First-principles data

C on As's site in Ti2Ru3As2 (R3m) (site 3a at 0 0 0.25, in the growth that favours it most) was studied in r2SCAN with HSE06 band edges, where its midgap formation energy equals 3.33 eV.

Ni3MgF8 (R-3m) was studied in r2SCAN+U+rVV10, where its net magnetic moment of the monolayer equals 6 μB per formula unit, its layer thickness between outermost atomic planes equals 1.96 angstrom, its layer strain upon isolation from the bulk equals -0.9 %, its interlayer distance in the bulk crystal equals 4.09 angstrom and its shortest distance between atoms in adjacent layers equals 2.81 angstrom.

Within hybrid DFT (HSE06), the (11-20) surface of wurtzite ZnO (P63mc) (ending in ZnO over ZnO, from the bulk band edges) is found to have a valence band maximum below the vacuum level of 7.02 eV. When ZnO (P63mc) is measured, the ionisation energy is 7.7 eV (hole-blocking layer, quoted as HOMO level).

The (001) surface of SnIr2S5 (P2/m) (ending in S over Sn, from the bulk band edges) was studied in hybrid DFT (HSE06), where its valence band maximum below the vacuum level equals 6.68 eV.

The (100) face of sodium ditellurite (Na2Te2O5) (C2/c) (O-terminated, with NaO beneath, from the bulk band edges) was studied in hybrid DFT (HSE06), where its valence band maximum below the vacuum level equals 6.16 eV.

The (103) face of Ca122 (CaFe2As2) (I4/mmm) (Fe-terminated, with As beneath) was studied in DFT (r2SCAN), where its magnetic moment within the atomic spheres of the uppermost Fe atoms equals 2.91 μ_B.

The (010) surface of K2CdSb(SH)S3 (P-1) (ending in K over K and S, from the bulk band edges) was studied in r2SCAN+rVV10, where its valence band maximum below the vacuum level equals 4.57 eV.

Within r2SCAN with HSE06 band edges, substitutional Zr on the Y site (Zr_{Y}) in X2-yttrium monosilicate (C2/c) (8f site at (0.14, 0.12, 0.84)) is found to have a ZPL position for hole capture by a center of charge 0 of 5.41 eV, a relaxation energy for hole capture in charge state 0 of 1.26 eV, an average phonon energy for hole capture in charge state 0 of 68 meV, a S (Huang–Rhys, lower bound) for h⁺ capture at q = 0 of 18.5, a classical barrier ΔEb for non-radiative hole capture in the 0 charge state of 3.42 eV and an emission peak energy for radiative hole capture in charge state 0 of 4.15 eV.

Substitutional Al on the Si site (Al_{Si}) in pyrochlore-type scandium disilicate was studied in r2SCAN with HSE06 band edges (remark: further charges may be stable), where its zero-phonon transition energy for electron capture by the q = 0 defect equals 4.87 eV, its E_rel (e⁻ capture at q = 0) equals 1.19 eV, its average phonon energy ⟨ħω⟩ for electron trapping at a defect of charge 0 equals 69 meV, its lower-bound estimate of the Huang–Rhys parameter S for electron trapping in charge state 0 equals 17.2, its classical ΔEb for nonradiative electron capture at charge 0 equals 2.84 eV and its peak emission energy Eem for electron capture at charge 0 (if radiative) equals 3.68 eV.

A vacant Ga site (Va_{Ga}) in Ga2CaAs2 (R-3m) (at the allowed chemical potentials that minimize its formation energy) was studied in r2SCAN with HSE06 band edges (remark: further charges may be stable), where its E_form at the VBM (q = 0) equals 1.11 eV, its E_form at the VBM (q = -1) equals 1.11 eV, its E_form at the VBM (q = -2) equals 1.14 eV and its E_form at the VBM (q = -3) equals 1.19 eV.

The (100) face of ferric titanate (Fe2TiO5) (C2/c) (O-terminated, with Fe, O and TiO beneath, from the bulk band edges) was studied in hybrid DFT (HSE06), where its electron affinity equals 4.09 eV.

Within DFT (r2SCAN), Al at infinite dilution in WTi (Fd-3m) (remark: it replaces Ti; with a chemical potential of 0.0 eV for the replaced atom) is found to have a solution enthalpy referenced to the pure solute element of -0.67 eV.

Within r2SCAN+rVV10 with HSE06 band edges, Pm on Y's site in YGaS3 (Ama2) (in the growth that favours it most) is found to have an E_form at the VBM (q = +2) of 0.37 eV, an E_form at the VBM (q = +1) of 0.15 eV and an E_form at the VBM (q = 0) of 0.30 eV.

Within r2SCAN+rVV10, RaAs2F12 (P1) is found to have an energy of exfoliation of 9.0 meV Å⁻², an energy of exfoliation of 14 meV/atom, an ionization potential (IP) of the isolated layer of 11.26 eV and an electron affinity (EA) of a single layer of 4.67 eV.

Within r2SCAN+rVV10 with HSE06 band edges, substitutional Zr on the Pr site (Zr_{Pr}) in ErPrH2Cl4 (P-6m2) is found to have a ZPL position for hole capture by a center of charge 0 of 3.60 eV, a relaxation energy for hole capture in charge state 0 of 1.00 eV, an average phonon energy for hole capture in charge state 0 of 61 meV, a classical barrier ΔEb for non-radiative hole capture in the 0 charge state of 1.68 eV, an emission peak energy for radiative hole capture in charge state 0 of 2.59 eV and a full width at half maximum of the emission band at 300 K for hole capture at charge 0 of 0.64 eV.

Within DFT (r2SCAN), a H–H defect pair (H_{i}–H_{i}) in zincblende Si0.5Ge0.5 (F-43m) (ordered mixed crystal) is found to have a binding energy (positive = bound) for (H_{i}-H_{i})^{0} from H_{i}^{-1} + H_{i}^{+1} of 1.76 eV.

Substitutional Fe on the Al site (Fe_{Al}) in AlCdAgTe3 (Cm) was studied in r2SCAN+rVV10 with HSE06 band edges, where its acceptor level (0/-1) above Ev equals 0.48 eV and its acceptor level (0/-1) below Ec equals 0.84 eV.

Within DFT (r2SCAN), NbP2S8(101) surface (P-4n2) (terminated by 2 S, with S, S, S, P (out of PS) and S beneath and, on the other side, terminated by S (out of PS), with P beneath) is found to have an average surface formation energy of 0.16 J/m2, a bulk CBM minus lowest unoccupied surface-state energy of 1.04 eV and a half the trace of the mean surface stress tensor (tensile positive) of -0.1 N/m.

Within hybrid DFT (HSE06), the (110) surface of EuAl3(BO3)4 (C2) (ending in O over O and Al, from the bulk band edges) is found to have an electron affinity of 6.63 eV.

Within hybrid DFT (HSE06), substitutional Cl on the S site (Cl_{S}) in indium monosulfide (InS) (R3m) (on the 3a site, fractional coordinates 0, 0, 0.29) (remark: further charges may be stable) is found to have a transition level (+1/-1) above Ev of 1.62 eV and a transition level (+1/-1) below Ec of 0.04 eV.

Substitutional Al on the Zn site (Al_{Zn}) in ordered Mg0.75Zn0.25O (Pm-3m) was studied in r2SCAN with HSE06 band edges, where its donor level (+1/0) above Ev equals 4.17 eV and its donor level (+1/0) below Ec equals 0.03 eV.

Within hybrid DFT (HSE06), the (10-10) surface of hexagonal LaBr3 (P63/m) (ending in Br over Br and La, from the bulk band edges) is found to have a valence band maximum below the vacuum level of 7.88 eV.

An In antisite on the Ag site (In_{Ag}) in delafossite silver indium oxide was studied in r2SCAN with HSE06 band edges (remark: further charges may be stable), where its double donor level (+2/+1) above Ev equals 0.65 eV, its double donor level (+2/+1) below Ec equals 0.97 eV, its donor level (+1/0) above Ev equals 1.19 eV and its donor level (+1/0) below Ec equals 0.43 eV.

Within r2SCAN+rVV10, a randomly substituted solid solution of Te1−xOx (x = 0.027) (P3121) is found to have a ΔHf of -0.01 eV per atom.